Calculated properties

dimolybdenum carbide (Pbcn), migration of the chlorine interstitial, in the fastest direction, along [001] | PBEsol + harmonic transition-state theory on rescaled r²SCAN geometries and vibrations (remark: not checked against measurements; the lowest interstitial has a host atom off its site, which may take a high barrier to reach; in the undisturbed crystal it would dissolve less, bind to vacancies more strongly and perhaps move faster; the small cell strains the saddle, raising its energy; one saddle of the network is mostly a move of host atoms, with an assumed prefactor; most of the impurity would be trapped at vacancies, so a measured diffusivity would be lower; reaching this path from the most stable site may cost more) | log₁₀[D(100 °C)/(m² s⁻¹)]: -16.0 | log₁₀[D(400 °C)/(m² s⁻¹)]: -12.0 | log₁₀[D(800 °C)/(m² s⁻¹)]: -10.1 | diffusion Ea (local Arrhenius slope, 400 °C): 0.67 eV | log₁₀[D₀/(m² s⁻¹)] at 400 °C: -7.0
surface step MoBr4* + Al* → MoBr3* + AlBr* on an Mo(110) slab carrying 14.3 preadsorbed Al atoms per nm², 1.12 nm² cell | r²SCAN+rVV10//rev-vdW-DF2 (remark: the same calculation in rev-vdW-DF2 missed its lab check on clean surfaces' barriers; the clean surface was searched harder than the layer) | transition-state destabilisation relative to the clean surface, both energies referenced to the gas (positive = less stable): 3.26 eV
Cr at the Σ5 (210)[001] symmetric tilt grain boundary in fcc Rh, substituting on the most open Rh site, one solute atom per 0.81 nm² | r²SCAN (remark: this method missed its lab check) | segregation energy ΔE_seg from a bulk Rh substitutional site (negative if bound): 0.19 eV
Na on Zr's site in amorphous Ru50Zr50, mean over sites | RPBE on r²SCAN geometries (remark: not checked against measurements; a learned potential made the glass; only 1 site gave a value) | substitutional formation energy referenced to bulk Na and bulk Zr: 2.71 eV
bixbyite indium(III) oxide, complex of the fluorine interstitial and a vacancy on the indium sublattice, on the In site with 6 O neighbours at a mean 2.19 Å, net spin 2 μB at charge 0 and 1 μB at charge -1 | HSE (remark: the same atoms are lower as another defect; one charge is never the lowest (negative U); from an extrapolated curve; such barriers missed their lab check, and real ones can be far lower) | nonradiative electron capture barrier in the Marcus approximation, charge state 0 before capture: 0.15 eV
hafnium silicate (I4_1/amd), complex of silicon on the hafnium site and silicon on the hafnium site, charge +2, spin 1, about C1 symmetry, nucleus: O with 1 Si at 1.67 Å and 1 Hf at 2.16 Å, 2.84 Å from the atom with the most spin | r²SCAN on HSE06 geometries (remark: in a test radical the isotropic part was over 25% off the all-electron value) | ¹⁷O isotropic hyperfine coupling constant: -49.4 MHz | A_dip(¹⁷O) (A∥ = A_iso + 2A_dip): -57.0 MHz
hydroxylated (101) face of α-cristobalite SiO2 with 4.9 OH nm⁻² present as single silanols, band of the antisymmetric C-H stretch of CH3 bonded to N (the lower in wavenumber of 2 such; 5 modes per cell) at the reacting site after the step La-O-H* + Hf(NMe2)4 → La-O-Hf(NMe2)3* + HNMe2 (earlier: LaCp3 binds at O-H and loses Cp as CpH, then H2O replaces the grafted group's Cp with OH, releasing CpH (twice)), 1.6 nm² cell | r²SCAN+rVV10 (remark: such values missed their lab check in r2SCAN+rVV10; other bonds also changed, which the equation doesn't show; the product may have lower forms) | harmonic frequency ω of the band's lowest-frequency mode: 2957 cm-1 | harmonic frequency ω of the band's highest-frequency mode: 2983 cm-1
amorphous InGaO_x (In/Ga = 3/1), In atom (neighbours O at 2.05, 2.06, 2.11 and 2.23 Å; H at 2.10 Å; nearest metal In at 3.30 Å; 2.1 Å from the defect) at an O vacancy holding two H (charge +2; as one H on metal and a hydroxyl; the missing O was bonded to 4 In; nearest metals In at 2.2 Å, In at 2.2 Å, In at 2.2 Å, In at 2.7 Å and In at 3.8 Å) | LAK on r²SCAN geometries (remark: such values missed their lab check, which had only other elements; a learned potential made the glass) | ¹¹⁵In C_Q: 168 MHz | η (EFG): 0.70
Si2H6 adsorbed on the CO-precovered (8.6 nm⁻²), Ni/Si-terminated NiSi(111) surface, 1.16 nm² cell | RPBE//rev-vdW-DF2 (remark: the same calculation in rev-vdW-DF2 missed its lab check on clean surfaces; the surface itself rearranges) | surface binding energy of the adsorbate, Eb (negative if bound): 0.31 eV
amorphous InGaZnO4 with 6.9 OH per nm², reaction O-H* + SiMe3(NHSiMe3) → O-SiMe3* + SiMe3(NH2) (first ligand exchange), 1.16 nm² cell | r²SCAN+rVV10 (remark: one patch of a glass that a learned potential made; charges from the smooth valence density) | Bader charge QB (reacting O, TS): -1.29 e | Bader charge QB (reacting H, TS): 0.52 e | Bader charge QB (reacting Si, TS): 2.85 e | Bader charge QB (reacting N, TS): -1.78 e
Cl-doped ZnSe (F-43m, 6.9×10²⁰ cm⁻³, 3.12% of Se sites substituted), periodic array of neutral dopants, at the undoped r2SCAN lattice, no spin-orbit coupling | LAK on r²SCAN geometries (remark: not checked against measurements) | EF − EC (rigid-band approximation, undoped host at the same electron concentration): 1.073 eV | N(EF) of the undoped host with rigid bands filled to the same electron concentration: 2.2e+21 per eV per cm³
ordered Hf0.5Zr0.5O2 (Pc), tantalum on the hafnium site, net spin 1 μB at charge 0 and 2 μB at charge -1 | r²SCAN (remark: such energies were too low in their lab check) | optical ionization energy (vertical) for electron detrapping from charge -1: 0.96 eV
transition state of the gas-phase protolysis Pt(MeCp)(CH3)2I + HI → Pt(MeCp)(CH3)I2 + CH4, singlet path, step 2 of 2 | ωB97X-D3(BJ) | d(Pt–C) for the bond broken by the reaction: 2.69 Å | MBO(Pt–C) for the bond broken during the reaction: 0.29 | d(H–I) for the bond broken by the reaction: 3.07 Å | MBO(H–I) for the bond broken during the reaction: 0.00 | d(Pt–I) for the bond formed by the reaction: 3.97 Å | Pt-I Mayer bond order (bond formed by the reaction): 0.20
an intermediate of the gas-phase ligand exchange Hf(N(CH3)2)4 + Al(CH3)2Cl → Hf(N(CH3)2)3Cl + Al(N(CH3)2)(CH3)2, singlet, with both the old and the new bonds | ωB97M-V//ωB97X-D3(BJ) (remark: not checked against measurements) | enthalpy relative to the separated reactants at 298 K: -168.9 kJ mol⁻¹
the aqueous cleavage of the Ta-O bond of TaO(OH)2-OTaO(OH)2 (a cluster model of Ta2O5) by NH2OH (by its O), 3 further explicit waters, etchant at 1 mol/L, a path on which the metal first binds the new group | ωB97M-V/SMD//B3LYP-D4 (remark: this method missed its lab check; the change with temperature is unreliable; the metal has fewer neighbors than in many solids, so may react far more easily than its film; the metal may hold too few waters; ωB97M-V's barriers on metals are below measured ones; forms with a further bridge, which can be much lower, were left out) | Δ‡G at 80 °C (greatest increase from the reactants or any preceding local minimum): 64.0 kJ mol⁻¹ | decadic logarithm of the Eyring–Polanyi rate per bond in s⁻¹ at 80 °C with etchant at 1 mol dm⁻³: 3.4
CaF2 (Fm-3m), Na on Ca's site next to interstitial H, charge 0, C2v symmetry, local vibrational mode: the highest of 4, an asymmetric F-H-F stretch | RPBE at r²SCAN's lattice | mode frequency (harmonic): 1651 cm-1
Ga2O3 (amorphous), O atom (bonded to 3 Ga; to 2 Ga without the defect; 2.08 Å from the defect) at interstitial H (charge -1; as H on metal; nearest metals Ga at 1.5 Å, Ga at 2.5 Å, Ga at 2.8 Å, Ga at 3.2 Å and Ga at 3.4 Å) | HSE06 on r²SCAN geometries (remark: such values missed their lab check; a learned potential made the glass; usually not the lowest form at this charge) | oxygen-17 quadrupolar coupling C_Q: 6.03 MHz
copper (Fm-3m), cleavage along a (100) plane decorated with B interstitials, 3.92 B per nm² or 1 per 4 primitive cells of the plane, neutral cell, cut between atomic planes 1.79 Å apart | r²SCAN | cleavage stress σ at an opening of 0.25 Å (unrelaxed): 18.6 GPa | cleavage stress σ at an opening of 0.45 Å (unrelaxed): 22.3 GPa | cleavage stress σ at an opening of 0.5 Å (unrelaxed): 22.3 GPa | cleavage stress σ at an opening of 0.65 Å (unrelaxed): 21.5 GPa | cleavage stress σ at an opening of 0.9 Å (unrelaxed): 17.8 GPa | cleavage stress σ at an opening of 1.4 Å (unrelaxed): 10.3 GPa
gas-phase dissociation Cu(nacnac)(CNMe) → Cu(nacnac) + CNMe, CNMe: methyl isocyanide, nacnac: N,N'-dimethyl-2,4-pentanediiminato | B2GP-PLYP-D3(BJ)//ωB97X-D3(BJ) (remark: not checked against measurements) | dissociation energy at 0 K: 1.62 eV
isolated-molecule (gas-phase) reaction Hf(N(CH3)2)4 + HCOOH → Hf(N(CH3)2)3(HCOO) + HN(CH3)2 | r²SCAN-D4//ωB97X-D3(BJ) (remark: the same calculation in ωB97M-V missed its lab check on transition metals' reaction enthalpies) | ΔHr(T = 298 K): -109.2 kJ mol⁻¹
H interstitial close to the Si(111)/Si3N4 interface, 2.4 Å into the Si from interface 2, bonded to 1 Si at charge +1, bonded to 1 Si at charge -1 | TASK (remark: one site in one model; a metastable level in HSE06; the same calculation in HSE06 missed its lab check) | (0/-1) charge transition level above the Si VBM: 0.90 eV
scission of surface-bound CHNC into surface-bound CH and CN on the Co/Si termination of CoSi2(110) | harmonic transition-state theory on rev-vdW-DF2 (remark: this method missed its lab check on barriers) | log10 of the forward rate constant in s⁻¹ at 200 °C: 1.5 | log10 of the forward rate constant in s⁻¹ at 300 °C: 3.6 | log10 of the forward rate constant in s⁻¹ at 400 °C: 5.1 | base-10 logarithm of the per-site reverse rate constant in s⁻¹ at 300 °C and unit coverages: 2.4
gas-phase dissociative ionization e⁻ + TaCl4(Me-amd) → TaCl3(Me-amd) + Cl⁺ + 2 e⁻, Me-amd: N,N'-dimethylacetamidinato | B2GP-PLYP-D3(BJ)//ωB97X-D3(BJ) (remark: not checked against measurements) | thermodynamic threshold (T = 0 K): 16.89 eV
fluorinated rutile SnO2(110), with 9.3 F per nm², top Sn atom (originally bonded to 5 O and 1 F) carrying 2 Me2amd (the surface has 2 F fewer; Me2amd = N,N'-dimethylacetamidinate), 1.29 nm² cell | r²SCAN+rVV10 (remark: a state may be metastable; sensitive to the slab's thickness) | Bader charge q of the tin atom: 2.52 e | total Bader charge of the ligands: -0.80 e | distance the Sn atom is displaced outwards: 0.34 Å | shortest Sn-surface bond distance, d_min: 2.10 Å | no. of Sn-surface bonds left: 5
Cd-doped BP (F-43m, 6.7×10²⁰ cm⁻³, 1.56% of B sites substituted), periodic array of neutral dopants, at the undoped r2SCAN lattice | r²SCAN (remark: not checked against measurements) | average linear lattice strain if the cell were allowed to relax: 0.462 % | linear lattice strain per unit dopant concentration: 6.90 Å³ | theoretical lattice-strain contribution to the doping-induced band gap change: 0.019 eV
Pt(111) clean surface, reaction TiCl3* → TiCl2* + Cl* (further dissociation; following TiCl4 → TiCl3* + Cl*; the grafted Ti is bonded to three Pt of the surface), 1.07 nm² cell | r²SCAN+rVV10 (remark: its electronic state is in doubt; the saddle covers only part of the step; the saddle may be that of another motion) | transition-state interatomic distance of the Ti–Cl bond broken in the reaction: 4.24 Å | lower bound on the magnitude of the imaginary frequency at the transition state: 39 cm-1
O dangling bond (backed by one Si) with added OH near the interface of SiO2 on Si0.75Ge0.25(001) strained to Si, 5.4 Å into the amorphous SiO2 from interface 1 | r²SCAN (remark: one site in one model; the site was built around H, so may be tight; a lower structure may be missing; not checked against measurements) | binding energy (positive if bound) relative to a free OH radical, Fermi level at the VBM of Si0.75Ge0.25: 1.49 eV | passivation energy relative to a free OH radical (positive for binding), mid-gap Fermi level in Si0.75Ge0.25: 1.20 eV | binding energy of OH (positive for bound) referenced to the free OH radical, EF at the conduction-band minimum of Si0.75Ge0.25: 0.92 eV
Ga vacancy near the Al2O3/GaN(0001) interface, 0.8 Å into the GaN from interface 1, the Ga face, (0001), of GaN against Al2O3 | r²SCAN (remark: one site in one model; a metastable level in HSE06; a broken-symmetry spin state; the same calculation in HSE06 missed its lab check) | E(0/-1) − EV, with EV of GaN: 0.56 eV
breaking of the Ga-Sb bond in a cluster model of GaSb, GaCl2(H2O)-SbH2, on reaction with OH⁻ in the aqueous phase, 3 further explicit waters, etchant at 1 mol/L, hydrolysis | ωB97M-V/SMD//B3LYP-D4 (remark: this method missed its lab check; the metal has fewer neighbors than in many solids, so may react far more easily than its film; the metal may hold too few waters; ωB97M-V's barriers on metals are below measured ones) | Δ‡G at 25 °C (greatest increase from the reactants or any preceding local minimum): 99.0 kJ mol⁻¹ | decadic logarithm of the Eyring–Polanyi rate per bond in s⁻¹ at 25 °C with etchant at 1 mol dm⁻³: -4.6
Ir (Fm-3m), cleavage through a sheet of interstitial H in the (111) plane, 15.63 H per nm² or 1 per primitive cell of the plane, neutral cell, cut between atomic planes 2.22 Å apart | r²SCAN (remark: not checked against measurements) | relaxed cleavage energy (sum over both faces): 1.269 J m⁻²
sodium chloride (Fm-3m), in shear on (111) along [11-2], other stresses relaxed | HSE06 on r²SCAN geometries (remark: the same calculation in r2SCAN missed its lab check; in r2SCAN an instability sets in before the peak) | ideal shear strength τ_max (estimated at the strain where the r2SCAN stress peaks): 4.40 GPa
cubic yttria (Ia-3), complex of the hydrogen interstitial and calcium on the yttrium site, charge -1, spin 1/2, on the Y site with 6 O at a mean 2.28 Å, about C1 symmetry, nucleus: Ca with 6 O at 2.36 to 2.38 Å, part of the defect, 4.15 Å from the atom with the most spin | r²SCAN on HSE06 geometries (remark: this charge is never the stable one; the isotropic part lacks core polarization) | isotropic hyperfine coupling constant a_iso of ⁴³Ca: -2.89 MHz | anisotropic ⁴³Ca hyperfine constant b (A∥ = a + 2b): -0.54 MHz